Formula; Symmetry; System; Theory; Remark; ΔE_sub [eV]
Nb₂W₂Ge₃Si₅; Pmm2, #25; As-on-Ge substitution (site 2 of 3), 1 out of 6; PET-OMAD-S (machine-learned potential); -; -0.13
Ge₅Si₉C₂; Pm, #6; In-on-Si substitution (site 4 of 9), 1 out of 18; DFT (PBEsol); -; 1.21
beta′-molybdic oxide; P2₁/c, #14; Cu-on-Mo substitution (site 2 of 2), 1 out of 8; r2SCAN meta-GGA; -; 10.93
HfRuCoAl; F-43m; Ga substituting for Al, 1 in 8; rev-vdW-DF2; doubtful: it includes the strain energy of another functional's geometry; 0.47
wolframite-type indium orthoniobate; -; Na-on-In substitution, 1 out of 4; r2SCAN meta-GGA; doubtful; 4.56
Ti-Ag compound Ti₂Ag; I4/mmm, #139; Li-on-Ag substitution, 1 out of 9; SG4; doubtful: it includes the strain energy of another functional's geometry; 0.53
InAl2C; P63/mmc; Ga substituting for In, 1 in 8; DFT (PBEsol); -; -0.13
Hf-Cu-In compound HfCu₈In₃; Cm, #8; Ag-on-In substitution (next to 12 Cu, 3 Hf and 1 In), 1 out of 9; r2SCAN+SOC; doubtful: it includes the strain energy of another functional's geometry; -0.07
Sc2Se; P-3m1; Te substituting for Se, 1 in 9; MACE-MPA-0 (machine-learned potential); -; 1.37
Pb2As3O6Br; P21/m; Si substituting for As (site 1 of 3), 1 in 12; BEEF-vdW; doubtful: it includes the strain energy of another functional's geometry; -1.16
BaSrAg2Te2F2; P4mm; Ca substituting for Sr, 1 in 4; r2SCAN+SOC; doubtful: it includes the strain energy of another functional's geometry; 0.46
NbIr3; Pm-3m; Zn substituting for Nb, 1 in 8; HSE06 hybrid DFT; doubtful; 2.46
L12 FePd₃; Pm-3m, #221; Na-on-Pd substitution, 1 out of 24; r2SCAN meta-GGA; doubtful: it includes the strain energy of another functional's geometry; 0.96
hP12-tungsten diboride; -; Fe-on-W substitution, 1 out of 16; HSE06 hybrid DFT; -; 1.05
La-Y-Al compound LaYAl₂; Fm-3m, #225; Ni-on-Al substitution, 1 out of 16; r2SCAN+rVV10; doubtful; 0.97
Hf4SiP; P4/mcc; Ta substituting for Hf, 1 in 16; PET-OMat-S (machine-learned potential); -; 0.39